First-principles data

Formula & Space group & Case & Theory & Remark & Result \\
\hline
amorphous indium zinc oxide with an atomic In:Zn ratio of 1:1 & - & O atom (bonded to 2 In and 2 Zn; 3.52 Å from the defect) at interstitial H (charge -1; as a hydroxyl; nearest metals Zn at 2.5 Å, In at 2.6 Å, In at 2.7 Å, Zn at 2.8 Å and In at 2.8 Å) & DFT-r2SCAN & such values missed their lab check; a learned potential made the glass; it may ionize in a larger cell; metals trap two of the electrons, and in HSE06 such forms are almost never as stable as charge +1; includes a lasting rearrangement of the glass; the sign means little, as η is near 1 & ¹⁷O quadrupole coupling constant (C_Q) 2.87 MHz; η (EFG) 0.96 \\
α-quartz SiO$_2$ & #154 & Li interstitial, charge 0, spin 1/2, about C1 symmetry, nucleus: O with 2 Si at 1.61 to 1.75 Å and 1 Li at 1.86 Å, 1.75 Å from the atom with the most spin & DD-PBE0 on HSE06 geometries & this charge is never the stable one; its structure isn't quite that of the measured centre & a$_{iso}$(¹⁷O) -9.52 MHz; ¹⁷O anisotropic hfi parameter (A∥ − a)/2 -0.97 MHz; ¹⁷O NQCC -5.30 MHz; spin density integrated over the atom's Voronoi cell 0.006 electrons \\
amorphous InGaZnO4 & - & O atom (bonded to 1 In, 1 Ga and 1 Zn; 3.12 Å from the defect) at an O vacancy (charge 0; the missing O was bonded to 1 In and 3 Zn; nearest metals In at 1.6 Å, Zn at 1.8 Å, Zn at 2.2 Å, Zn at 2.6 Å and In at 3.2 Å) & DFT-r2SCAN & such values missed their lab check; a learned potential made the glass & ¹⁷O quadrupole coupling constant (C_Q) 4.70 MHz; η (EFG) 0.66 \\
vacant O site near the boundary between non-crystalline SiO$_2$ and non-crystalline InGaZnO$_4$ (model 2) & - & 1.8 Å into the amorphous SiO2 from interface 1, total charge 0, reaction: Si-Si + HF → Si-F + H-Si & r²SCAN + transition-state theory with a kT/h prefactor & one path at one site in one model; may include a change elsewhere in the stack; the reactants have a lower arrangement; not checked against measurements & order of magnitude, log10(k/s⁻¹), of the forward rate with zero-point vibrational energy correction at 125 °C 1.5; order of magnitude, log10(k/s⁻¹), of the forward rate with zero-point vibrational energy correction at 400 °C 6.4 \\
gaseous Sc(iPr)3 & - & - & PBE0-D3(BJ) & - & Sc-C bond length (central atom to ligand) 2.183 Å; partial charge on the central Sc from IAO population analysis 1.26 e; Bader partial charge on the Sc centre 1.81 e \\
pristine α-Al$_2$O$_3$(0001) & - & reaction SiMe3(NMe2) → SiMe3* + NMe2* (dissociative adsorption), surface cell area 1.37 nm² & RPBE//r²SCAN+rVV10 & not checked against measurements & E$_{ads}$ before reaction (negative = bound) -0.84 eV; overall reaction energy, from the separated reactants to the product 0.31 eV; reaction energy ΔE, separated reactants → product, at the most favorable site found 0.33 eV \\
pristine Ru(0001) & - & reaction TiCl4 → TiCl3* + Cl*, 1.01 nm² surface unit cell & RPBE//r²SCAN+rVV10 & not checked against measurements; other bonds change too & ΔE$_r$ for forming the adsorbed products from the non-interacting reactants -1.07 eV \\
Sr-substituted polar orthorhombic Hf$_{0.5}$Zr$_{0.5}$O$_2$ with Sr on 9.38% of cation sites and 4.69% of the O sites vacant to compensate it & - & zero external stress, one Zr$_{15}$Hf$_{14}$Sr$_3$O$_{61}$ SQS supercell, one domain, index 1 for the long axis and 3 for the polar axis, pointing along P relative to fluorite & DFT-PBEsol & not checked against measurements & piezoelectric tensor component e$_{33}$ -1.13 C/m²; piezoelectric tensor component e$_{31}$ -0.48 C/m²; piezoelectric tensor component e$_{32}$ -1.02 C/m²; piezoelectric tensor component e$_{15}$ 0.14 C/m²; piezoelectric tensor component e$_{24}$ 0.64 C/m² \\
dissociation of adsorbed AlCl into adsorbed Al and adsorbed Cl on Al/Rh-terminated RhAl(110) & - & - & rev-vdW-DF2 & this method missed its lab check & forward activation barrier from the adsorbed reactant 0.94 eV; transition-state energy referenced to the vapour-phase reactant -2.09 eV \\
EtNH2 adsorbed on hydroxylated anatase TiO2(001), with 4.7 terminal OH per nm² & - & molecularly adsorbed at 0.78 per nm² & r²SCAN+rVV10 & the real surface's reconstruction is left out; at best metastable, as a reacted form is lower in r2SCAN+rVV10 & minimum N-Ti distance between adsorbate N and surface Ti 2.25 Å; largest C-N bond length change upon adsorption 0.017 Å \\
TiN(001)/amorphous Ta$_2$O$_5$/TiN(001) with an excess of 5.2 O atoms nm⁻² & - & N atom (bonded to 6 Ti at 2.09 to 2.13 Å; 4.3 Å into the electrode from the electrode's outer plane) in a stack & r²SCAN ΔSCF & atoms' shifts narrowly missed their lab check; one small model of the interface & BE(N 1s) from the Fermi level after calibration against a single measured line 397.26 eV; shift in N 1s binding energy from its average over the electrode's interior nitrogen atoms 0.00 eV \\
the reaction CH2C* + O* → CHC* + OH* on Ir(211) & - & - & optB88-vdW//rev-vdW-DF2 & not checked against measurements & reaction energy relative to isolated adsorbed species, without coadsorbate interactions -0.22 eV \\
cubic Mo & #229 & B interstitial & r²SCAN + defect scattering theory & - & residual resistivity per atomic percent in the dilute limit 5.06 μΩ cm per at.% \\
m-HfO$_2$ & - & B interstitial, total magnetic moment 0 μB for q = +1 and 1 μB for q = 0 & DFT-HSE06 & one charge is never the lowest (negative U); from an extrapolated curve; such barriers missed their lab check, and real ones can be far lower & height of the crossing point above the initial-state minimum in the configuration coordinate diagram, electron capture at q = +1 0.02 eV; nonradiative electron capture barrier in the Marcus approximation, charge state +1 before capture 0.05 eV \\
diamond cubic Si & - & native Si interstitial paired with a substitutional Ge dopant, charge -1, spin 1/2, about Cs symmetry, nucleus: Si with 4 Si at 2.33 to 2.35 Å, 3.99 Å from the atom with the most spin, mean of 2 alike & r²SCAN on HSE06 geometries & probably depends on the cell's size; sensitive to the k-mesh & spin density integrated over the atom's Voronoi cell 0.009 electrons \\
Si dangling bond back-bonded to three Si atoms near the interface of a Si(001)/SiO$_2$/Hf$_{0.5}$Zr$_{0.5}$O$_2$ stack & - & interface 1 (SiO$_2$ on the upper Si(001) face), 0.6 Å into the Si & DFT-HSE06 & one site in one model; this method failed its lab check & effective U for charge state 0 0.82 eV \\